DFT results

bare Ru(0001), band of the symmetric N-H stretch of NH2 bonded to two Ru (one mode per cell) at the reacting site after the step NH3 → NH2* + H* (NH3 dissociates at a bond to H), 1.0 nm² cell by rev-vdW-DF2 (remark: the product may have lower forms) -> average interatomic distance in the bonds that stretch 1.027 Å
wurtzite AlN doped with 4.17% B on the cation sites, (0001) thin film under -2% biaxial strain, one quasirandom Al₄₆B₂N₄₈ supercell, monodomain state by r2SCAN+rVV10 (remark: this method missed its lab check) -> out-of-plane d33,f of a substrate-clamped film 2.44 pm/V
the gas-phase dissociative electron attachment e⁻ + SiFCl2 → SiCl2 + F⁻ by PBE0-D3(BJ)//ωB97X-D3(BJ) (remark: not checked against measurements) -> minimum energy thermochemically required for the reaction at 0 K 1.41 eV
a single Rh adatom at an A step (with a square microfacet), with Sb in every second site of its edge, of Rh(111) by transition-state theory on PBEsol (remark: the same calculation in r2SCAN+rVV10 missed its lab check on barriers; the adatom is metastable, as it's lower once it enters or rearranges the surface; the added element's arrangement is assumed; the prefactor is assumed, and may be tenfold off; only a scale, as the barrier is under 3 kT) -> per-path rate constant for interlayer exchange down the step at 25 °C 1.6e+12 s⁻¹, per-path rate constant for interlayer exchange down the step at 100 °C 1.7e+12 s⁻¹, per-path rate constant for interlayer exchange down the step at 250 °C 1.7e+12 s⁻¹, per-path rate constant for interlayer exchange down the step at 400 °C 1.7e+12 s⁻¹
α-cristobalite SiO2(101) with 4.9 single silanols per nm², C atom (in C2H8HfInO3; bonded to 3 H and In; one of 2 alike) of the adsorbed product of the step Hf-O-H* + InMe3 → Hf-O-InMe2* + CH4 (earlier: HfCl4 binds at O-H and loses Cl as HCl, then H2O replaces the grafted group's Cl with OH, releasing HCl (three times)), coverage 0.61 per nm² by PBEsol ΔSCF on r2SCAN+rVV10 geometries (remark: its lab check passed, but had no case like this; the product may have lower forms) -> C 1s core ionization energy (relative to the vacuum level of the surface with no adsorbate, calibrated using one experimental peak) 289.50 eV
an O dangling bond (backed by two Al) near the interface of amorphous Al2O3 on monolayer MoS2, 1.2 Å into the amorphous Al2O3 from interface 1, Fermi level at the VBM of monolayer MoS2, against H2 molecules by HISS (remark: one site in one model; not checked against measurements) -> formation energy of the defect in charge state 0 relative to the same site passivated by hydrogen 3.37 eV, formation energy of the defect in charge state -1 relative to the same site passivated by hydrogen 3.72 eV
a free-standing (10-10) film of 6 cation layers cut from wurtzite (P63mc) GaN, 2×1 cell, with 2 HCl taken up on each face per 33 Å² cell by one-shot HSE06 on r2SCAN+rVV10 orbitals and geometries (remark: this method missed its lab check; sensitive to the arrangement of H; the k-mesh can miss a band edge) -> depth of the bulk valence band maximum below the average of the two surface vacuum levels 8.20 eV
amorphous In-Ga-Zn-O (In:Ga:Zn = 1:1:2), H atom (neighbours Zn at 1.72 Å (which has 4 O), In at 1.85 Å (4 O); nearest O at 2.42 and 2.56 Å) at interstitial H (charge 0; as H on metal; nearest metals Zn at 1.7 Å, In at 1.8 Å, Zn at 2.7 Å, Ga at 3.3 Å and In at 3.4 Å) by LAK on r2SCAN geometries (remark: a learned potential made the glass; the structure isn't a minimum in HSE06; this form is never the stable one in HSE06) -> ¹H Fermi contact hyperfine coupling 231 MHz, smallest-magnitude principal value of the ¹H hyperfine tensor 229 MHz, intermediate-magnitude principal value of the ¹H hyperfine tensor 231 MHz, A_max(¹H) (hyperfine principal value of largest magnitude) 233 MHz